Computed values

Compound & Symmetry & Case & Method & Remark & Result \\
\hline
(Ca, Ta):Hf$_{0.5}$Zr$_{0.5}$O$_2$, antipolar orthorhombic Pbca, Ca/(all cations) = 6.25%, Ta/(all cations) = 12.5% & - & stress-free, one quasi-random Hf13Zr13Ta4Ca2O64 cell & PBEsol & not checked against measurements & shortest edge of the pseudocubic cell 5.004 Å; middle edge of the pseudocubic cell 5.062 Å; longest edge of the pseudocubic cell 5.232 Å \\
AlSb & F-43m & Ga on Al's site at the Al core of the 90° Shockley partial, Burgers vector 1/6⟨112⟩, line along ⟨110⟩, glide plane (111), core structure: glide set, with the double-period reconstruction, one defect per 17.5 Å of line & HSE06 on r2SCAN geometries & the same calculation in r2SCAN missed its lab check in Si & binding energy to the dislocation (positive if they attract, Fermi level 0.37 eV above the valence band) 0.20 eV; binding energy to the dislocation (positive if they attract, Fermi level 1.15 eV above the valence band) 0.19 eV \\
4H-SiC & - & interstitial Mo atom, 4H polytype, charge +2, spin 1, about Cs symmetry, nucleus: Si with 4 C at 1.86 to 1.88 Å, 3.97 Å from the atom with the most spin & r2SCAN on HSE06 geometries & the ground state is unsure & net spin on the atom (in its Voronoi cell) 0.009 electrons \\
transition state of the gas-phase protolysis Ni(EtCp)2 + N2H4 → Ni(NH2NH)(EtCp) + EtCpH & - & singlet path; EtCpH: 1-ethylcyclopentadiene & ωB97X-D3(BJ) & - & Ni-C distance (breaking bond) 2.18 Å; Ni-C Mayer bond order (breaking bond) 0.89; H-N distance (breaking bond) 1.51 Å; H-N Mayer bond order (breaking bond) 0.20; Ni-N distance (forming bond) 1.88 Å; Ni-N Mayer bond order (forming bond) 0.71 \\
zinc blende GaN co-doped with 25% Ca and 25% Sn on the cation sites & - & stress-free, one quasi-random Ga24Ca12Sn12N48 cell & HSE06 on r2SCAN+rVV10 geometries & not checked against measurements & highest filled level relative to the wurtzite phase's (aligned at the anions) -0.08 eV; lowest empty level relative to the wurtzite phase's (aligned at the anions) -0.01 eV \\
Ga in place of one Ni atom in the top plane of the ferromagnetic Ni(100) surface & - & - & RPBE on rescaled rev-vdW-DF2 geometries & the same calculation in rev-vdW-DF2 missed its lab check on pure metals & substitution energy (Ga taken from gaseous GaH3 minus 3/2 H2, Ni returned to ferromagnetic solid Ni) -2.61 eV; segregation energy (from the like site 5.2 Å deep, negative if this site is favored) -0.51 eV \\
third intermediate in the aqueous oxidation of the Ga-N bond of GaCl2(H2O)-NH2 (a cluster model of GaN) by Br2 & - & 3 further explicit waters, etchant at 1 mol/L, multistep oxidation; at this point: with the bond whole and a new group other than water on the metal after the oxidant has split & B3LYP-D4/C-PCM & - & Ga-N distance (bond to the leaving group) 1.999 Å; Ga-Br distance (new bond) 2.343 Å; angle between the new bond and the bond to the leaving group 107 degrees \\
fluorite CaF$_2$ & - & interstitial Ti atom, in the lowest form on its migration path & r²SCAN & the supercell may bias an open shell's anisotropy; not checked against measurements & isotropic principal value of the elastic dipole (positive if it expands the crystal) (charge +2, Fermi level at the valence band top) 9.2 eV \\
cubic Zn$_4$SeS$_3$ & P$\bar{4}$3m & Ti-on-Zn substitution, an ordered alloy, with the pure elements as reservoirs & rev-vdW-DF2 with HSE06 band edges & not checked against measurements & formation energy with Fermi level in mid gap 0.05 eV; most stable charge with Fermi level in mid gap 1 e \\
otherwise H-covered Si(001)-2×1 & - & reaction CH3* + H* → CH4(g) (recombinative desorption) at facing atoms of two dimer rows (Si-CH3 and Si-H), 2.36 nm² cell & transition-state theory on r2SCAN+rVV10 & this method missed its lab check on barriers & log10 of the rate constant of crossing the barrier in s⁻¹ (400 °C) -8.6; log10 of the rate constant of crossing the barrier in s⁻¹ (600 °C) -3.7; log10 of the rate constant of crossing the barrier in s⁻¹ (800 °C) -0.6; log10 of the rate constant of crossing the barrier in s⁻¹ (1000 °C) 1.5 \\
zincite (ZnO) & - & Te-on-O substitution, net spin 0 μB at charge +4 and 1 μB at charge +3, in a metastable form at charge +3 & HSE06 & the same atoms are lower as another defect; a lower electronic state was found; one charge is never the lowest (negative U); an unsure charge correction; such energies were too low in their lab check & vertical emission energy if radiative (electron capture at charge +4) 0.82 eV; vertical photoionization energy (hole release from charge +4) 1.72 eV \\
fluorinated m-HfO$_2$($\bar{1}$11) slab with F coverage of 18.3 nm⁻² & - & one impact of a neutral 25 eV Ar atom, incident at 55° from the normal, on a line that passes 1.61 Å from F 1.2 Å above the top and 1.79 Å from F 0.3 Å above the top, slab at 0 K, depths below the host's highest atom, negative above it & r2SCAN molecular dynamics & one trajectory, not a mean & kinetic energy of the projectile (at 1.2 fs) 25.02 eV; kinetic energy of the projectile (at 7.1 fs) 24.99 eV; kinetic energy of the projectile (at 13 fs) 24.91 eV; kinetic energy of the projectile (at 18.9 fs) 24.83 eV; kinetic energy of the projectile (at 24.9 fs) 24.66 eV; kinetic energy of the projectile (at 30.8 fs) 23.37 eV \\
Mg at the fcc Ir Σ9 (221)[1$\bar{1}$0] symmetric tilt GB & - & substituting on the most open Ir site, one solute atom per 0.89 nm² & r²SCAN & this method missed its lab check & segregation energy from a substitutional site in bulk Ir (negative if bound) -0.09 eV \\
amorphous In-Zn-O with In:Zn = 2:1 & - & Zn atom (bonded to 4 O; to 5 O without the defect; 2.73 Å from the defect) at an O vacancy (charge +2; the missing O was bonded to 3 In and 1 Zn; nearest metals In at 2.3 Å, In at 2.3 Å, In at 2.6 Å, Zn at 2.7 Å and In at 3.3 Å) & r²SCAN & not checked against measurements; a learned potential made the glass; includes a lasting rearrangement of the glass; without the cell's charged background, about 0.2 eV higher per unit of positive charge; with the core hole its sign may differ & initial-state Zn 1s binding-energy shift (relative to its element's mean in the defect-free film) -0.17 eV; initial-state Zn 1s binding-energy shift (relative to the same atom without the defect) 0.08 eV \\
amorphous indium gallium zinc oxide with an atomic ratio of In:Ga:Zn = 2:1:2 & - & O atom (bonded to 2 In and 2 Zn at 1.87 to 2.17 Å), defect-free, quenched sample 5 & r2SCAN with semicore states & such values missed their lab check; a learned potential made the glass & quadrupole coupling C_Q of ¹⁷O -2.24 MHz \\
sapphire (Al$_2$O$_3$) & - & complex of an O-site vacancy and an Y-on-Al substitution, in its lowest form at each charge & DD-r2SCAN & not checked against measurements & transition level above valence band (+2/+1) 4.35 eV; pressure coefficient of the transition level's height above the valence band (+2/+1) -16 meV/GPa; pressure coefficient of the transition level's depth below the conduction band (+2/+1) 67 meV/GPa \\
amorphous In-Ga-Zn oxide (In:Ga:Zn = 1:1:4) & - & O atom (bonded to 1 In and 3 Zn; 3.78 Å from the defect) at interstitial H (charge -1; as a hydroxyl; nearest metals Zn at 2.5 Å, Zn at 2.5 Å, Zn at 2.5 Å, Zn at 2.8 Å and Ga at 3.2 Å) & HSE06 on r2SCAN geometries & such values missed their lab check; a learned potential made the glass; it may ionize in a larger cell; metals trap two of the electrons, and in HSE06 such forms are almost never as stable as charge +1 & quadrupole coupling C_Q of ¹⁷O 1.78 MHz \\
cubic molybdenum silicide Mo$_3$Si & Pm$\bar{3}$n & Au diffusion by exchange with a vacancy, on Mo's site, paired with a vacancy of Mo, rich limits set by the pure elements or spontaneous vacancies, ignoring other compounds & RPBE on r2SCAN geometries & the same calculation in r2SCAN missed its lab check; an upper bound; diffusion in real samples may be far faster & activation energy of diffusion with equilibrium vacancies (Mo-rich) 3.45 eV; activation energy of diffusion with equilibrium vacancies (Si-rich) 3.04 eV \\
diffusion of the pair of substitutional Sn and a vacancy on Al sites along the Σ5 (310)[001] symmetric tilt grain boundary in θ-CuAl2 & - & - & PBEsol & not checked against measurements & migration barrier (along [001]) 1.27 eV; migration barrier (along [1-30]) 2.08 eV; migration barrier in the easiest direction minus the bulk's 0.56 eV; migration barrier in the easiest direction minus the bulk's, plus the segregation energy -0.54 eV \\
gallium vacancy near the heterointerface of pseudomorphic Al$_{0.25}$Ga$_{0.75}$N grown on GaN(0001) & - & 1.6 Å into the GaN from interface 2, the N face, (000-1), of GaN against Al0.25Ga0.75N, at a site bonded to 4 N & HSE06 & one site in one model; this method missed its lab check & isotropic N-14 hyperfine coupling of the atom with the most spin (charge state -1) 18.9 MHz \\
amorphous indium gallium zinc oxide with an atomic ratio of In:Ga:Zn = 3:1:1 & - & O atom (bonded to 3 In; 2.11 Å from the defect) at interstitial H (charge +1; as a hydroxyl; nearest metals Zn at 2.4 Å, In at 2.6 Å, In at 2.7 Å, In at 2.8 Å and In at 3.4 Å) & r²SCAN & such values missed their lab check; a learned potential made the glass & quadrupole coupling C_Q of ¹⁷O 3.24 MHz; field-gradient asymmetry η 0.69 \\
adsorbate-free Al(111) & - & band of the symmetric C-H stretch of CH3 bonded to N (2 modes per cell) at the reacting site after the step SiMe3* → SiMe2* + Me* (earlier: SiMe3(NMe2) dissociates at its bond to NMe2), 1.1 nm² cell & PBEsol & the product may have lower forms & mean length of the stretching bonds 1.108 Å \\
gaseous NbCl5(thf) & - & name: pentachloro(tetrahydrofuran)niobium & binary-encounter-Bethe (BEB) theory on Hartree-Fock orbitals with an ωB97M-V threshold & not checked against measurements & peak total electron-impact ionization cross section 29.2 Å²; electron energy at the peak of the ionization cross section 76 eV \\
amorphous In-Ga-O with In:Ga = 1:5 & - & O atom (of a hydroxyl; neighbours Ga at 1.95 Å (which has 5 O), In at 2.20 Å (6 O); H at 0.969 Å; 0.97 Å from the defect) at interstitial H (charge -1; as a hydroxyl; nearest metals Ga at 2.5 Å, In at 2.7 Å, Ga at 2.7 Å, Ga at 2.9 Å and Ga at 2.9 Å) & HSE06 on r2SCAN geometries & such values missed their lab check; a learned potential made the glass; metals trap two of the electrons, and in HSE06 such forms are almost never as stable as charge +1; the sign means little, as η is near 1 & quadrupole coupling C_Q of ¹⁷O 7.12 MHz; field-gradient asymmetry η 0.84 \\
one Sc atom on free-standing monolayer h-BN with a four-atom hole (one N and its three neighbours) whose 6 rim atoms are replaced by O & - & - & RPBE on r2SCAN+rVV10 geometries & the same calculation in r2SCAN+rVV10 missed its lab check & binding energy (at its deepest site, against the free atom, positive if bound) 0.94 eV; energy relative to the free atom (at the transition state for passing through) -0.57 eV; energy relative to an adatom on the pristine sheet (at its deepest site) -1.01 eV; energy relative to an adatom on the pristine sheet (at the transition state for passing through) -0.64 eV \\
cubic gallium arsenide GaAs & F$\bar{4}$3m & Te on As's site at the As core of the Lomer edge dislocation, Burgers vector 1/2⟨110⟩, line along ⟨110⟩, glide plane (001), core structure: 5/7 ring, one defect per 16.0 Å of line & r²SCAN & the crystal between the cell's cores is strongly sheared & distance from Te to its nearest atom (at the core, charge +1) 2.63 Å; Löwdin charge of Te (at the core, charge +1) 0.26 e; distance of its best site from the core's centre (charge +1) 8.9 Å; excess Voronoi volume of its best site in the clean core (charge +1) 2.0 % \\
InGaZnO$_4$ in the amorphous state & - & reaction In-O + NH3 → In-NH2 + H-O of one molecule with one In-O bond, at one 2.09 Å bond picked for a low transition state, with the attacked In bonded to 5 O, and the leaving O to 1 Zn and 2 In at angles of 93° and 132° to the bond & transition-state theory on r2SCAN+rVV10 & not checked against measurements; a learned potential made the glass; other bonds change too; may be several orders of magnitude too high; the search is unsure in glasses with a metal; rough, as the saddle's unstable mode wasn't resolved; a higher saddle may lie on the way; no tunnelling or back reaction & log10 of the rate constant in s⁻¹ (once the molecule is beside the bond, 25 °C) 2.2 \\
zinc-blende SiGe & F-43m & interstitial W, an ordered alloy, charge +1, spin 1/2, about C3v symmetry, nucleus: Si with 4 Ge at 2.39 to 2.41 Å, 4.6 Å from the atom with the most spin, mean of 6 alike & HSE06 & sensitive to the k-mesh; the isotropic part lacks core polarization & principal ²⁹Si hyperfine value (smallest in size) 3.97 MHz; principal ²⁹Si hyperfine value (middle in size) 4.27 MHz; principal ²⁹Si hyperfine value (largest in size) 4.95 MHz \\
the reaction SiI2* → SiI* + I* on Si-terminated NbSi2(10-12) precovered with 15.6 Si per nm² & - & 1.53 nm² cell & r2SCAN+rVV10//rev-vdW-DF2 & the same calculation in rev-vdW-DF2 missed its lab check on clean surfaces' barriers; the surface itself rearranges; the layer rearranges into a lower form than its reference; an adsorbed state may be short-lived; the layer has a lower arrangement that the search missed; the layer is metastable & activation barrier from the adsorbed reactant 0.11 eV; reverse activation barrier from the separately adsorbed products 0.70 eV \\
amorphous In-Ga-Zn oxide (In:Ga:Zn = 2:3:1) & - & O atom (bonded to 2 In and 1 Ga; 3.16 Å from the defect) at an O vacancy holding two H (charge +2; as one H on metal and a hydroxyl; the missing O was bonded to 2 In and 1 Ga; nearest metals Ga at 1.8 Å, In at 2.1 Å, In at 2.5 Å, Ga at 2.9 Å and Zn at 3.1 Å) & HSE06 on r2SCAN geometries & such values missed their lab check; a learned potential made the glass & quadrupole coupling C_Q of ¹⁷O 4.48 MHz \\
reaction 19 Mo2N(s) + Mo(N(CH3)2)4(g) → 8 Mo2C(s) + 23 MoN(s) + 12 H2(g) & - & - & rev-vdW-DF2 & this method missed its lab check, putting depositions too far uphill & electronic reaction energy -6.73 eV; reaction free energy with each gas at 1 bar (200 °C) -14.09 eV; reaction free energy with each gas at 1 bar (300 °C) -15.07 eV; reaction free energy with each gas at 1 bar (400 °C) -16.05 eV \\
a single Mg adatom on bare InP(110) & - & - & HSE06//r2SCAN+rVV10 & the same calculation in r2SCAN+rVV10 missed its lab check on barriers; the adatom is metastable, as it's lower once it enters or rearranges the surface & hopping diffusion barrier in the easiest direction 0.779 eV; hopping diffusion barrier in the second easiest direction 1.220 eV \\